First-principles data

gaseous ZnCl(NEt2)⁻, doublet, anion of: chloro(diethylamido)zinc | ωB97X-D3(BJ) | Zn–Cl distance: 2.310 angstrom | Zn–N distance: 1.935 angstrom | Cl-Zn-N bond angle: 112 deg
ZnCl₂ + HI → ZnClI + HCl protolysis transition state in the gas phase, singlet PES | ωB97X-D3(BJ) | breaking Zn–Cl bond length: 2.26 angstrom | MBO(Zn–Cl) for the breaking bond: 0.70 | breaking H–I bond length: 1.81 angstrom | MBO(H–I) for the breaking bond: 0.60 | r_Zn–I (forming bond): 2.64 angstrom | Mayer's bond order for the nascent zinc-iodine bond: 0.61
encounter complex for gas-phase conversion of HfCl₄ and Zn(C₂H₅)₂ into Hf(C₂H₅)Cl₃ and Zn(C₂H₅)Cl by ligand exchange, S = 0 | ωB97X-D3(BJ) | zinc–chlorine distance for the bond that the reaction forms: 2.73 angstrom | bond order (Mayer) of the Zn–Cl bond formed on going from reactants to products: 0.19
TS for the homogeneous vapor-phase exchange of ligands that converts SiCl(CH₃)₃ and Zn(C₂H₅)₂ into Si(CH₂CH₃)(CH₃)₃ and Zn(C₂H₅)Cl, singlet PES | ωB97X-D3(BJ) | r_Zn–Cl (forming bond): 2.46 angstrom | Mayer's bond order for the nascent zinc-chlorine bond: 0.41
prereaction complex for the insertion ZnCl₂(g) + SiF₂(g) → Zn(SiClF₂)Cl(g), S = 0 | ωB97X-D3(BJ) | scissile Zn–Cl bond distance: 2.18 angstrom | zinc-chlorine bond order from Mayer analysis for the bond that the reaction breaks: 0.79 | zinc–silicon distance for the bond that the reaction forms: 3.10 angstrom | bond order (Mayer) of the Zn–Si bond formed on going from reactants to products: 0.06 | silicon–chlorine distance for the bond that the reaction forms: 2.57 angstrom | bond order (Mayer) of the Si–Cl bond formed on going from reactants to products: 0.42
gaseous ZnCl(OAc)⁻, doublet, anion of: (acetato)chlorozinc | ωB97X-D3(BJ) | Zn–Cl distance: 2.282 angstrom | min. Zn-O distance (centre to ligand): 2.201 angstrom | longest center-to-ligand Zn–O distance: 2.212 angstrom | Cl-Zn-O bond angle: 108 deg | angle O-Zn-O: 60 deg
post-reaction complex of the ligand exchange ZnCl₂ + Al(C₂H₅)₃ → Zn(C₂H₅)Cl + Al(C₂H₅)₂Cl in the gas phase, S = 0 | ωB97X-D3(BJ) | scissile Zn–Cl bond distance: 2.35 angstrom | zinc-chlorine bond order from Mayer analysis for the bond that the reaction breaks: 0.53 | scissile Al–C bond distance: 4.96 angstrom | aluminum-carbon bond order from Mayer analysis for the bond that the reaction breaks: 0.00 | zinc–carbon distance for the bond that the reaction forms: 1.95 angstrom | bond order (Mayer) of the Zn–C bond formed on going from reactants to products: 1.06
TS for the homogeneous vapor-phase exchange of ligands that converts SiH₂Cl₂ and Zn(C₂H₅)₂ into SiH₂ClCH₂CH₃ and Zn(C₂H₅)Cl, singlet PES | ωB97X-D3(BJ) | r_Zn–Cl (forming bond): 2.59 angstrom | Mayer's bond order for the nascent zinc-chlorine bond: 0.26
gaseous ZnCl(Me-amd)⁺, doublet, cation of: chloro(N,N'-dimethylacetamidinato)zinc | ωB97X-D3(BJ) | Zn–Cl distance: 2.076 angstrom | center-to-ligand Zn-N separation: 2.083 angstrom | Cl-Zn-N bond angle (min.): 148 deg | maximum Cl-Zn-N angle: 149 deg | angle N-Zn-N: 63 deg
post-reaction complex of the ligand exchange IrCl(CO)₃ + Zn(C₂H₅)₂ → Ir(C₂H₅)(CO)₃ + Zn(C₂H₅)Cl in the gas phase, S = 0 | ωB97X-D3(BJ) | zinc–chlorine distance for the bond that the reaction forms: 2.16 angstrom | bond order (Mayer) of the Zn–Cl bond formed on going from reactants to products: 0.95
gaseous ZnCl(NHiPr) | PBE0-D3(BJ) | r(Zn-Cl) between the central atom and the ligand: 2.077 angstrom | r(Zn-N) between the central atom and the ligand: 1.800 angstrom | intrinsic atomic orbital partial charge on the central zinc: 1.32 e | q(Zn) of the central atom from Bader analysis: 1.07 e
saddle point for the gas-phase ZnCl₂ + SiHCl₃ → Zn(SiCl₃)Cl + HCl silylation reaction, singlet PES | ωB97X-D3(BJ) | breaking Zn–Cl bond length: 2.50 angstrom | MBO(Zn–Cl) for the breaking bond: 0.39 | breaking H–Si bond length: 2.39 angstrom | MBO(H–Si) for the breaking bond: 0.13 | r_Zn–Si (forming bond): 2.91 angstrom | Mayer's bond order for the nascent zinc-silicon bond: 0.16